## cubic MgZrIrIn (#216), (001) in-plane biaxial strain of +3%
r²SCANh results
volume: 18.2 Å³/atom

## TiV3NiZn (I4/mmm)
LDA results
remark: doubtful: it includes the strain energy of another functional's geometry
ΔE_f: -0.06 eV/atom

## tetragonal ScZrInGa (#99)
SevenNet-l3i5 (machine-learned potential) results
remark: doubtful: it relaxed to a cell whose proportions differ from the given one's by over 8%
ΔE_f: -0.51 eV/atom

## tetragonal CuAl2AsTe2 (#119)
DD-r²SCANH results
computed smallest valence-to-conduction band gap at the same k-point: 1.858 eV